Computed values

We ran DFT-r2SCAN on Tl2NpW3O12 (R-3m) and found that its valence-band hole effective mass within the ab plane is 15 m_e and its c-axis hole mass mh,c is 3.1 m_e.
We ran r2SCAN+U shifted to the HSE06 gap on Ac3WO7 (Cmcm) and found that its calculated absorption edge offset above Eg is 0.40 eV, its E_onset (direct absorption, α = 10/μm) is 3.87 eV, its α_dir(589 nm) is 0.34 per μm and its theoretical maximum power conversion efficiency of a 0.5 μm thick solar cell from direct absorption is 9.2 %.
We ran DFT-HSE06 on CCl2N2Sr2 (C2/m) and found that its calculated Eg^dir is 5.92 eV and its calculated E_gap with SO coupling is 5.46 eV.
When BaLa2In3 (P4/mmm) is calculated with DFT-r2SCAN, the C11 is 49.2 GPa, the C12 is 35.1 GPa, the C13 is 33.6 GPa, the C33 is 55.6 GPa, the C44 is 29.3 GPa and the C66 is 35.8 GPa.
When C2H10AlB5N2O10 (Pc) is calculated with r2SCAN+rVV10, the me* (17° from [100]) is 2.0 m_e and the conduction-band effective mass normal to that direction is 0.98 m_e.
We ran r2SCAN+rVV10 on NiVTe (P-3m1) and found that its B/G ratio is 1.95, its longitudinal sound velocity vL is 3.41 km s⁻¹, its speed of sound (transverse waves) is 1.88 km s⁻¹, its Debye sound velocity vD is 2.10 km s⁻¹, its T_Debye is 236 K and its minimum lattice contribution to the thermal conductivity is 0.57 W/m·K.
When Pd2Au (I4/mmm) is calculated with DFT-r2SCAN, the calculated VBM–CBM gap is 0.00 eV.
We ran DFT-r2SCAN on B3H16Li3N2 (P21) and found that its valence-band separation Ev1 − Ev2 is 0.04 eV.
We ran DFT-r2SCAN on HfTaMo2 intermetallic (P4/mmm) and found that its calculated VBM–CBM gap is 0.00 eV.
When Rb2KRuO4 (rubidium potassium ruthenium oxide) (C2) is calculated with DFT-r2SCAN, the mean Rb Bader volume is 26.3 Å3, the mean K Bader volume is 20.0 Å3, the mean Ru Bader volume is 14.6 Å3 and the mean O Bader volume is 18.0 Å3.
We ran r2SCAN+U+rVV10 on SrPbMn2Cl8 (strontium lead manganese chloride) (I-4m2) and found that its Weiss temperature θW is -6.8 K.
We ran DFT-r2SCAN on VCuZn intermetallic (I4mm) and found that its imaginary part of the interband dielectric function at 0.5 eV is 44, its imaginary part of the interband dielectric function at 0.75 eV is 28, its imaginary part of the interband dielectric function at 1 eV is 27, its imaginary part of the interband dielectric function at 1.25 eV is 23, its imaginary part of the interband dielectric function at 1.5 eV is 23 and its imaginary part of the interband dielectric function at 2 eV is 22.
When SnSbAs2 (Cm) is calculated with r2SCAN+rVV10 (remark: metallic, and in good metals electrons carry most of the heat), the electronic contribution to the thermal conductivity (WF law, PBEsol, 300 K) is 47 W/m·K, the B/G ratio is 3.45, the longitudinal sound velocity vL is 3.37 km s⁻¹, the speed of sound (transverse waves) is 1.54 km s⁻¹, the Debye sound velocity vD is 1.74 km s⁻¹, the T_Debye is 178 K and the minimum lattice contribution to the thermal conductivity is 0.42 W/m·K.
We ran DFT-r2SCAN on NaLi3Np2S6 (sodium lithium neptunium sulfide) (C2/m) and found that its splitting between the top valence band and the next same-spin band is 0.00 eV.
When Ca2Pt4Sn3Bi intermetallic (P-4m2) is calculated with DFT-r2SCAN, the bismuth 6s occupation number per atom is 1.8, the Bi 6s-band center vs. EF (occupied states) is -11.45 eV, the bismuth 6p occupation number per atom is 3.4 and the Bi 6p-band center vs. EF (occupied states) is -3.85 eV.
We ran DFT-r2SCAN on AgSnNb2S4 (P-3m1) and found that its mean ε2 over 800–2500 nm (interband only, no Drude term) is 8.4.
We ran DFT-r2SCAN on Ca3Rh4Ge4 (Immm) and found that its Bader partial charge averaged over Ca sites is 1.43 e, its Bader partial charge averaged over Rh sites is -0.85 e and its Bader partial charge averaged over Ge sites is -0.22 e.
We ran DFT-r2SCAN on Zr5MoN6 (zirconium molybdenum nitride) (C2/m) and found that its imaginary part of the interband dielectric function at 3 eV is 3.6 and its imaginary part of the interband dielectric function at 5 eV is 4.7.
When FeO7P2 (C2/m) is calculated with DFT-HSE06, the calculated VBM–CBM gap is 2.02 eV.
We ran DFT-r2SCAN on Pd3Au2Zn4 intermetallic (C2/m) and found that its C44 is 58.8 GPa, its C55 is 33.8 GPa, its C66 is 65.5 GPa, its C15 is 30.7 GPa, its C25 is -10.2 GPa and its C35 is -9.6 GPa.
We ran DFT-r2SCAN on SrNiRhGe2 (strontium nickel rhodium germanide) (I-4m2) and found that its average volume per atom is 18.5 A^3/atom.
We ran r2SCAN+SOC on LaGa3SnS7 (lanthanum gallium tin sulfide) (P21/c) and found that its magnitude of the valence-band spin splitting is 0.00 meV, its valence-band spin-splitting coefficient α is 0.00 eV Å, its conduction-band spin splitting is 0.00 meV and its conduction band spin splitting parameter αc is 0.00 eV Å.
We ran DFT-r2SCAN on MgTiZn6 (P4/mmm) (remark: metallic, and in good metals electrons carry most of the heat) and found that its electronic contribution to the thermal conductivity (WF law, PBEsol, 300 K) is 32 W/m·K, its B/G ratio is 2.94, its longitudinal sound velocity vL is 4.48 km s⁻¹, its speed of sound (transverse waves) is 2.17 km s⁻¹, its Debye sound velocity vD is 2.44 km s⁻¹, its T_Debye is 294 K and its minimum lattice contribution to the thermal conductivity is 0.80 W/m·K.
When MnIr2Ga8 intermetallic (C2/m) is calculated with DFT-r2SCAN, the C46 is -0.6 GPa.